Simulation summary

Formula; Case; Functional; Remark; Result
an N dangling bond (backed by two Ga and one Al) near the interface of SiO2 on the polar faces of Al0.25Ga0.75N; 0.8 Å into the Al0.25Ga0.75N from interface 2, the N face, (000-1), of Al0.25Ga0.75N against SiO2, total charge 0, reaction: N-H + H′2 → N-H′ + HH′; r2SCAN + harmonic transition-state theory; "one path at one site in one model; only H's modes are counted; no tunnelling; not checked against measurements"; "kinetic isotope effect on the forward rate, hydrogen over deuterium (at 125 °C) 2.4; kinetic isotope effect on the forward rate, hydrogen over deuterium (at 400 °C) 2.3; kinetic isotope effect on the reverse rate, hydrogen over deuterium (at 125 °C) 2.4; kinetic isotope effect on the reverse rate, hydrogen over deuterium (at 400 °C) 2.3"
amorphous In-Ga oxide (In:Ga = 1:5); "O atom (bonded to 1 In and 2 Ga; 3.56 Å from the defect) at an O vacancy (charge +2; the missing O was bonded to 3 Ga; nearest metals Ga at 2.1 Å, Ga at 2.4 Å, Ga at 3.0 Å, Ga at 3.1 Å and Ga at 3.6 Å)"; r²SCAN; "such values missed their lab check; a learned potential made the glass; includes a lasting rearrangement of the glass; the sign means little, as η is near 1"; "quadrupole coupling C_Q of ¹⁷O -4.70 MHz; field-gradient asymmetry η 1"
non-crystalline Ga-Zn oxide of metal composition Ga:Zn = 1:1; Zn atom (bonded to 4 O at 1.90 to 2.05 Å), defect-free, quenched sample 6; LAK on r2SCAN geometries; "such values missed their lab check; a learned potential made the glass"; quadrupole coupling C_Q of ⁶⁷Zn -22.6 MHz
hydroxylated monoclinic HfO2(-111), with 2.3 terminal OH and 2.3 bridging OH per nm²; "band of the wag of CH2 bonded to two C (mixed with the bend of CH bonded to two C and Ru; C-C stretch of CH bonded to two C and Ru; one mode per cell) at the reacting site after the step O-H* + Ru(EtCp)(dmpd) → O-Ru(EtCp)* + Hdmpd (dmpd = 2,4-dimethylpentadienyl), 1.3 nm² cell"; rev-vdW-DF2; "not checked against measurements; the product may have lower forms"; infrared intensity (per cell, field normal to the surface) 2.9 km/mol
an N vacancy near the interface of HfO2 on GaN(0001); 6.2 Å into the GaN from interface 2, the N face, (000-1), of GaN against HfO2, at a site bonded to 4 Ga; HSE; one site in one model; "net spin moment (charge state +1) 0.00 μB; shortest distance across the vacancy, Ga-Ga (charge state +1) 3.14 Å"
wurtzite gallium mononitride; defect pair of Sn substituting for Ga and Mn substituting for Ga (Sn_Ga–Mn_Ga), charge 0, spin 5/2, about C1 symmetry, nucleus: Ga with 4 N at 1.90 to 1.96 Å, 3.17 Å from the atom with the most spin, mean of 2 alike; HSE; -; "quadrupole coupling eQVzz/h of ⁶⁹Ga -11.2 MHz; field-gradient asymmetry η 0.30; net spin on the atom (in its Voronoi cell) 0.009 electrons; net s spin on the atom (in its PAW sphere) 0.002 electrons; net p spin on the atom (in its PAW sphere) 0.003 electrons; net d spin on the atom (in its PAW sphere) 0.003 electrons"
amorphous InGaZnO_x (In/Ga/Zn molar ratio 1/4/1); "Ga atom (bonded to 5 O; to 4 O without the defect; 3.58 Å from the defect) at an O vacancy (charge 0; the missing O was bonded to 1 In, 1 Ga and 1 Zn; nearest metals Ga at 1.5 Å, In at 1.6 Å, Zn at 2.2 Å, Ga at 3.3 Å and Ga at 3.6 Å)"; r²SCAN; "not checked against measurements; a learned potential made the glass; with the core hole its sign may differ"; "initial-state Ga 1s binding-energy shift (relative to its element's mean in the defect-free film) 0.32 eV; initial-state Ga 1s binding-energy shift (relative to the same atom without the defect) 0.09 eV"
non-crystalline In-Zn oxide of metal composition In:Zn = 2:1; "O atom (neighbours Zn at 2.17 Å (which has 5 O), In at 2.27 Å (5 O), In at 2.28 Å (5 O), In at 2.30 Å (5 O), In at 2.31 Å (6 O); 2.33 Å from the defect) at an O vacancy (charge 0; the missing O was bonded to 3 In; nearest metals In at 1.7 Å, In at 2.3 Å, In at 2.5 Å, In at 3.0 Å and In at 3.2 Å)"; r²SCAN; "not checked against measurements; a learned potential made the glass; the structure isn't a minimum in HSE06; with the core hole its sign may differ"; "initial-state O 1s binding-energy shift (relative to its element's mean in the defect-free film) 0.43 eV; initial-state O 1s binding-energy shift (relative to the same atom without the defect) 0.37 eV"
amorphous GeSe2; one H2O molecule, at one cell's lowest site, centred 2.76 Å from the nearest atom of the undisturbed glass, closest contact H to Se 2.35 Å, at rest; r2SCAN+rVV10; a learned potential made the glass; "harmonic wavenumber of the guest with the glass held still (7th highest mode) 210 cm-1; harmonic wavenumber of the guest with the glass held still (8th highest mode) 160 cm-1; harmonic wavenumber of the guest with the glass held still (9th highest mode) 90 cm-1"
monoclinic gallium sesquioxide; Ce substituting for Ga (Ce_Ga), octahedral Ga site, charge +1; r²SCAN; -; "on-site force constant of Ce (softest direction) 15.9 eV/Å²; on-site force constant of Ce (intermediate direction) 22.5 eV/Å²; on-site force constant of Ce (stiffest direction) 27.3 eV/Å²"
H adatom on Al(110); -; RPBE; not checked against measurements; adsorption energy from the free atom (negative if bound) -2.316 eV
corundum (aluminum(III) oxide); defect pair of an O vacancy defect and Ca substituting for Al (Vac_O–Ca_Al), charge +2, spin 1/2, about C1 symmetry, nucleus: Ca with 8 O at 2.10 to 2.79 Å, part of the defect, 2.78 Å from the atom with the most spin; PBEsol on HSE06 geometries; -; "quadrupole coupling eQVzz/h of ⁴³Ca -6.70 MHz; net spin on the atom (in its Voronoi cell) 0.000 electrons"